Crystal & Symmetry & Case & Functional & Remark & Result \\
\hline
K$_2$AgSb & Cmcm & Ni replacing Ag (Ni$_{Ag}$), defect formation energy minimized over growth conditions & r²SCAN+rVV10 with HSE06 band edges & - & E$_{form}$ at the VBM (q = +1) 0.52 eV; E$_{form}$ at the VBM (q = 0) 0.86 eV; E$_{form}$ at the VBM (q = -1) 2.35 eV \\
BaTi$_4$O$_9$ & Pmmn & Ba interstitial (Ba$_{i}$) & r²SCAN with HSE06 band edges & further charges may be stable & ε(1+/2+) − E$_v$ 3.90 eV; E$_c$ − ε(1+/2+) 0.53 eV \\
ZnGa$_2$GeN$_4$ & I-42m & Si replacing Ga (Si$_{Ga}$) & r²SCAN with HSE06 band edges & - & ε(0/1+) − E$_v$ 2.96 eV; E$_c$ − ε(0/1+) 0.03 eV \\
EuRh$_2$P$_2$ & I4/mmm & (001) surface plane, half a plane of Eu termination above P & DFT (r2SCAN) & - & local magnetic moment of the topmost Eu atoms 6.85 Bohr magnetons \\
Rb2C2O4 & Pbam & (111) surface, ending in O over Rb, from the bulk band edges & DFT (r2SCAN) & - & IP 5.3 eV \\
CuSi$_2$P$_3$ & Cc & missing P atom (V$_{P}$), 4a (0.12, 0.08, 0.37), allowed μ$_i$ giving the lowest defect ΔH$_f$ & r²SCAN with HSE06 band edges & further charges may be stable & formation energy with the Fermi level at midgap 2.28 eV \\
ZnSn$_{0.25}$Si$_{0.75}$As$_2$ & I-42d & chemically disordered alloy & hybrid DFT (HSE06) & - & calculated band gap 1.7 eV \\
antiferrodistortive SrTiO$_3$ & - & Al replacing Ti (Al$_{Ti}$) & hybrid DFT (HSE06) & sensitive to the host's soft mode; the perfect host can distort, which the reference lacks; shallow levels aren't counted & highest stable charge state 1 e; minimum stable charge -1 e \\
La$_4$PTe$_2$S & P2/m & (001) surface plane, half a plane of Te termination above 2 La & r²SCAN+rVV10 & - & E$_{surf}$ 1.2 J m⁻² \\
CaY$_2$S$_4$ & Pnma & Mg replacing Y (Mg$_{Y}$), multiplicity 4, Wyckoff letter c, fractional position 0.39, 0.25, 0.92 & r²SCAN with HSE06 band edges & further charges may be stable & ε(1-/0) − E$_v$ 0.33 eV; E$_c$ − ε(1-/0) 2.14 eV \\
Ag$_2$GeS$_3$ & Cmc2$_1$ & interstitial Ag diffusion, ion charge: 1, path: the easiest & HSE06 on a learned potential's paths & - & E$_m$ 0.03 eV \\
SbTe$_2$ & Cmce & - & r²SCAN+rVV10 & - & overall nucleus-to-nucleus thickness of the 2D sheet 3.64 Å; d$_{interlayer}$ (bulk) 6.10 Å; minimum interlayer atom–atom distance 3.37 Å \\
L21 ScPd$_2$Al & - & (111) surface plane, Pd termination above Al & DFT (r2SCAN) & - & vacuum work function 4.3 eV \\
Mg$_2$Ti$_3$O$_8$ & P6$_3$mc & Mn replacing Mg (Mn$_{Mg}$), Wyck. 2b, frac. coords. 1/3 2/3 0.39 & r²SCAN with HSE06 band edges & further charges may be stable & ZPL position for hole capture by a center of charge +1 2.92 eV; lattice reorganization energy λ (h⁺ capture, initial q = +1) 1.22 eV; ⟨ħω⟩ (h⁺ capture, initial q = +1) 65 meV; lower bound on the Huang–Rhys factor S for hole capture in charge state +1 18.8; classical nonradiative hole-trapping barrier (defect charge +1 before capture) 0.59 eV; PL peak position for radiative hole capture by the +1 charge state 1.70 eV \\
Zr$_{1.25}$Ti$_{3.75}$Si$_3$ & P6$_3$/mcm & chemically disordered alloy & DFT (r2SCAN) & - & mixing enthalpy 37.6 meV per atom; interaction parameter of mixing Ω$_{mix}$ 0.321 eV per shared site; mass per unit volume 4.79 g/cm3; (V − V$_{Vegard}$)/V$_{Vegard}$ 0.7 % \\
AsP$_3$ & Pm & - & r²SCAN+rVV10 & - & overall nucleus-to-nucleus thickness of the 2D sheet 1.33 Å; d$_{interlayer}$ (bulk) 3.29 Å; minimum interlayer atom–atom distance 2.83 Å \\
2H-SnS$_2$ & - & S-on-Sn antisite (S$_{Sn}$) & r²SCAN+rVV10 with HSE06 band edges & further charges may be stable & ZPL energy for electron capture by the +1 charge state 1.98 eV; lattice relaxation energy for electron capture by the +1 charge state 0.27 eV; avg. phonon energy (e⁻ capture at q = +1) 33 meV; HR factor S, lower limit (e⁻ capture, charge state +1) 8.3; classical energy barrier to non-radiative electron capture by the defect in charge state +1 2.69 eV; emission peak energy for radiative electron capture in charge state +1 1.71 eV \\
wurtzite BeO & P63mc & F on O's site next to a vacancy of O & hybrid DFT (HSE06) & - & ε(1+/3+) − E$_v$ 3.47 eV; E$_c$ − ε(1+/3+) 6.11 eV; ε(0/1+) − E$_v$ 7.11 eV; E$_c$ − ε(0/1+) 2.46 eV; ε(1-/0) − E$_v$ 7.33 eV; E$_c$ − ε(1-/0) 2.25 eV \\
diamond cubic Si & Fd-3m & pair made of substitutional Zn and C in an interstitial position (Zn$_{Si}$–C$_{i}$) & hybrid DFT (HSE06) & Zn_Si–C_i(0) can rearrange into a lower defect; Zn_Si–C_i(0) has rearranged away from the named sites; the host may rearrange around Zn_Si–C_i(0); Zn_Si–C_i can rearrange into a lower defect & ε(1-/0) − E$_v$ 0.68 eV; E$_c$ − ε(1-/0) 0.46 eV \\
Ba2CaTeO6 & Fm-3m & (100) surface, ending in O over 2 Ba and, on the other side, ending in CaTeO4 over O & DFT (r2SCAN) & - & surface energy averaged over both terminations 1.17 J m⁻²; energy of occupied surface states above the valence band maximum 1.13 eV; energy of the lowest unoccupied surface state below the CBM 1.70 eV; mean direction-averaged surface stress (tensile positive) 1.4 N/m \\
Sr$_2$Cu$_2$O$_5$ & Pbam & (100) surface plane, half a plane of O termination above SrO & DFT (r2SCAN) & - & E$_{surf}$ 1.2 J m⁻² \\
Ba$_7$SnBi$_2$O$_2$ & I4/mmm & (001) surface plane, Ba termination above Bi & r²SCAN+rVV10 & - & vacuum work function 2.5 eV \\
Sr3B6O11F2 & P21 & interstitial O & hybrid DFT (HSE06) & - & ε(0/1+) − E$_v$ 1.20 eV; E$_c$ − ε(0/1+) 6.04 eV; ε(1-/0) − E$_v$ 2.36 eV; E$_c$ − ε(1-/0) 4.88 eV; ε(2-/1-) − E$_v$ 2.72 eV; E$_c$ − ε(2-/1-) 4.53 eV \\
YZr$_4$N$_4$ & I4/m & (110) surface plane, half a plane of Y termination above ZrN & DFT (r2SCAN) & - & mean tensile surface stress (τ$_{11}$ + τ$_{22}$)/2 2.1 N/m \\